crystal  symmetry  system  functional  surface energy [J/m2]
(10-10) hexagonal Sc2Al surface  P6_3/mmc, hexagonal  8.4 Å thick  PET-OMAD-S (machine-learned potential)  1.52